Computed values

The reaction HfCl4 → HfCl3* + Cl* at a full inhibitor layer of 1,2,4-triazole (bound by triazole → C2H3N3*; 3.8 per nm²) on clean (0001) facet of Ru (1.57 nm² cell) was studied in rev-vdW-DF2//r2SCAN+rVV10 (remark: not checked against measurements; the inhibitors move aside, over an unknown barrier), where its adsorbed-product state energy with respect to the isolated reactants equals -1.86 eV.
Within optB88-vdW//rev-vdW-DF2, the elementary step Si2H6* → SiH3SiH2* + H* on O-covered Mo(110) with 8.0 preadsorbed O atoms per nm² (1.12 nm² cell) (remark: not checked against measurements; the layer rearranges into a higher form than its reference, and a lower one may exist; an adsorbate has partly split; an adsorbed state may be short-lived; it may split as it lands) is found to have a ΔrE for separately adsorbed species of -0.28 eV.
Within HSE06-D3(BJ)//r2SCAN+rVV10, the reaction O-H* + Ru(EtCp)2 → O-Ru(EtCp)* + EtCpH (Ru(EtCp)2 = bis(ethylcyclopentadienyl)ruthenium) at a full inhibitor layer of benzotriazole (bound by benzotriazole + OH* → C6H4N3* + H2O; 2.1 per nm²) on amorphous SiO2 with 4.1 OH/nm² (1.45 nm² cell) (remark: not checked against measurements; one patch of a glass that a learned potential made; the slab has a lower form) is found to have an adsorbed-product state energy with respect to the isolated reactants of 0.85 eV.